With DFT-PBEsol, we obtain for the (110) surface of NbPdSi (space group Pnma) (8.1 Å film) an electronic DOS in a window of about ±0.2 eV centered on the Fermi energy of 0.703 states/eV per atom.
Calculations on the N5 Sc4 Zr1 (010) surface (space group Immm, no. 71) (6.7 Å film) with HSE12s yield an electronic DOS in a window of about ±0.2 eV centered on the Fermi energy of 0.151 states/eV per atom.
Calculations on the Al1 Y4 Zn3 (10-10) surface (space group R-3m, no. 166) (4.3 Å film) with DFT-HSE06 yield an electronic DOS in a window of about ±0.2 eV centered on the Fermi energy of 0.878 states/eV per atom.
Calculations on BaMgAgGa (space group R3m) with DFT (LDA) yield an electronic DOS in a window of about ±0.2 eV centered on the Fermi energy of 0.583 states/eV per atom and an avg. Fermi velocity v_F of 3.770 10⁵ m/s.